## Ni3GeTe2, two-dimensional crystal, two monolayers stacked with a 180° twist, tellurium above germanium
MS-B86bl results
N(E) within ~0.2 eV of EF: 0.528 states/eV per atom

## HfBiTe, two-dimensional crystal
r2SCAN+D3(BJ) results
N(E) within ~0.2 eV of EF: 0.440 states/eV per atom

## PbSnSe2, sheet, two layers, turned 180°, Pb over Se
HISS results
N(E) within ~0.2 eV of EF: 0.222 states/eV per atom